* AuGa2 contact to AlGaN2(0001): DFT-r2SCAN interface energy 1.21 J/m²
* Mo2N(001) (anti-anatase structure) with a Co(0001) overlayer: r2SCAN+rVV10 (remark: this method failed its lab check) work of separation 3.63 J/m², work of adhesion (at most twice the metal's surface energy) 3.63 J/m², contact angle 65 degrees
* a-ZrO2–AlSn interface: DFT-r2SCAN (remark: a learned potential made the glass) work function of the parted electrode 4.164 eV, unrelaxed work of separation 1.630 J/m²
* HfH2(101)/ZnO(11-20): r2SCAN+rVV10 shortest distance across 1.97 Å, interface dipole -0.86 eV
* Fm-3m TiC(100) on Cmcm TlI(010): r2SCAN+rVV10 shortest distance across 3.15 Å, interface dipole 0.26 eV
* InAs/Zn0.625Mg0.375Se0.5625Te0.4375 on InAs(110): HSE06 + SOC hole barrier from the first layer into the second 0.701 eV, computed first layer's gap 0.300 eV, computed second layer's gap 1.995 eV
* RhSn2 contact to diamond(111): r2SCAN with HSE06 band edges (remark: this method failed its lab check) electron barrier 4.06 eV, hole barrier 1.24 eV
* LaOF(001)/Ag(100): r2SCAN+rVV10 (remark: this method missed its lab check) electronic permittivity of the film along the normal 3.15